Crystal & Space group & Theory & Result \\
\hline
F1 Mn1 O1 & Imma, orthorhombic & r2SCAN+U & mean Mn Bader volume 8.2 Å³; mean O Bader volume 14.8 Å³; mean F Bader volume 14.4 Å³ \\
Nb1 Se4 Ta1 & P-6m2, hexagonal & r2SCAN+rVV10 & mean Ta Bader volume 14.0 Å³; mean Nb Bader volume 13.8 Å³; mean Se Bader volume 26.5 Å³ \\